Simulation summary

When NiTi2 [Fm-3m] is calculated with PW91, the density of states within about 0.4 eV of the Fermi level is 1.646 states/eV per atom.
When Cl substituting for S (next to 1 Mo and 2 Ta) in Ta2WMoS8 [Pmm2] (12.5% Cl) is calculated with DFT-LDA, the density of states within about 0.4 eV of the Fermi level is 0.231 states/eV per atom.
When Hf_La in La2Zn17 [R-3m] (1-in-4 replacement) is calculated with DFT (PBEsol), the density of states within about 0.4 eV of the Fermi level is 0.250 states/eV per atom.
We ran GFN1-xTB (tight binding) on P_S in ordered NbS0.5Se1.5 [P3m1] (1-in-4 replacement) (remark: doubtful: it relaxed to a cell whose proportions differ from the given one's by over 8%) and found that its density of states within about 0.4 eV of the Fermi level is 0.956 states/eV per atom.
We ran WC on B2 ScCu and found that its density of states within about 0.4 eV of the Fermi level is 0.830 states/eV per atom.
When AgAl [P3m1] is calculated with r2SCAN meta-GGA, the density of states within about 0.4 eV of the Fermi level is 0.295 states/eV per atom.
We ran DFT (PBE) on Y_La in anti-Th3P4-type La4Bi3 (1-in-16 replacement) and found that its density of states within about 0.4 eV of the Fermi level is 1.022 states/eV per atom.
We ran DFT-LDA on ordered W0.5Mo0.5Si2 [Imma] and found that its density of states within about 0.4 eV of the Fermi level is 0.121 states/eV per atom.
We ran DFT (PBEsol) on TaNbO3 [Cm] and found that its density of states within about 0.4 eV of the Fermi level is 0.230 states/eV per atom.
We ran DFT (PBE) on V_C× in Hf2ZrCN2 [I4/mmm] (30-site supercell) and found that its density of states within about 0.4 eV of the Fermi level is 0.296 states/eV per atom.
When Pd substituting for Pt (site 3 of 4) in NbMoPt4Si6 [Pm] (1 in 8) is calculated with SCAN, the density of states within about 0.4 eV of the Fermi level is 0.206 states/eV per atom.
We ran PBE+D3(BJ) on As_Se (site 2 of 5) in Ta2W2Se5Te3 [P3m1] (1-in-15 replacement) (remark: doubtful) and found that its density of states within about 0.4 eV of the Fermi level is 0.470 states/eV per atom.
We ran vdW-DF2 on V_Sb× in NaCl-type YSb (32-site supercell) and found that its density of states within about 0.4 eV of the Fermi level is 0.250 states/eV per atom.
We ran DFT-LDA on Pt2Ni2GeSi3 [P4mm] (under -2% of biaxial strain in the (001) plane) and found that its density of states within about 0.4 eV of the Fermi level is 0.295 states/eV per atom.
We ran LAK on Nb2Cd3Sb2P2 [Cmm2] and found that its density of states within about 0.4 eV of the Fermi level is 0.598 states/eV per atom.
When ordered Hf0.5Zr0.5N [C2/m] is calculated with DFT (PBEsol), the density of states within about 0.4 eV of the Fermi level is 0.310 states/eV per atom.
We ran DFT (PBEsol) on SrCaTiRuO6 [Pmmm] and found that its density of states within about 0.4 eV of the Fermi level is 0.343 states/eV per atom, its spin polarisation near the Fermi level is -1.44 % and its largest spin moment on one atom is 0.069 μB.
We ran DFT-LDA on hcp Al and found that its density of states within about 0.4 eV of the Fermi level is 0.396 states/eV per atom.
When Mg14AlBi [P-6m2] is calculated with PBE+D3(BJ), the density of states within about 0.4 eV of the Fermi level is 0.395 states/eV per atom.
We ran DFT-LDA on RuPtCu2Al4 [Cmm2] and found that its density of states within about 0.4 eV of the Fermi level is 0.098 states/eV per atom.
We ran DFT (PBE) on a neutral Pb vacancy in PbGe [F-43m] (32-atom cell) (remark: doubtful) and found that its density of states within about 0.4 eV of the Fermi level is 0.423 states/eV per atom.
We ran DFT (PBE) on ordered W0.25Mo0.75N [P-6m2] and found that its density of states within about 0.4 eV of the Fermi level is 0.427 states/eV per atom.
When a neutral Ga interstitial in Sc6GaAlC2 [P4/mmm] (30-atom cell) is calculated with DFT (PBEsol), the density of states within about 0.4 eV of the Fermi level is 0.347 states/eV per atom.
We ran DFT (PBEsol) on Ga_Si in WSiC2 [P63mc] (1-in-8 replacement) and found that its density of states within about 0.4 eV of the Fermi level is 0.381 states/eV per atom.
We ran DFT (PBEsol) on O substituting for N in VN [P63/mmc] (25% O) and found that its density of states within about 0.4 eV of the Fermi level is 0.533 states/eV per atom.
We ran DFT (PBE) on ZrNiAl [P-62m] and found that its density of states within about 0.4 eV of the Fermi level is 0.562 states/eV per atom.
We ran rSCAN on LaThIr6B4 [P6/mmm] and found that its density of states within about 0.4 eV of the Fermi level is 0.337 states/eV per atom.
When B_Ge (site 9 of 15) in ordered Sn0.0625Ge0.9375 [Cm] (1-in-30 replacement) is calculated with GFN1-xTB (tight binding), the density of states within about 0.4 eV of the Fermi level is 0.112 states/eV per atom.
We ran DFT (PBE) on MnP-type NiSi [Pnma] and found that its density of states within about 0.4 eV of the Fermi level is 0.294 states/eV per atom.
When Sc (α, hcp, P63/mmc) is measured, the shear modulus is 29.4 GPa (300 K) and the Young's modulus is 75.2 GPa (300 K). When face-centered cubic Sc is calculated with DFT (PBEsol), the density of states within about 0.4 eV of the Fermi level is 1.787 states/eV per atom, the shear modulus (Hill average) is 24.86 GPa, the Young's modulus (Hill average) is 64.69 GPa, the elastic constant C11 is 74.10 GPa, the elastic constant C12 is 44.30 GPa and the elastic constant C44 is 35.02 GPa.
When V_Zn× in ZnZr2 [I4/mmm] (27-site supercell) is calculated with DFT-LDA, the density of states within about 0.4 eV of the Fermi level is 0.970 states/eV per atom.
When Ni substituting for Fe in BaFeCoAs2 [I-4m2] (1 in 5) is calculated with DFT (PBE) (remark: doubtful: the average over energy may be far from the value at the Fermi level itself, and can even change the other way), the density of states within about 0.4 eV of the Fermi level is 0.750 states/eV per atom.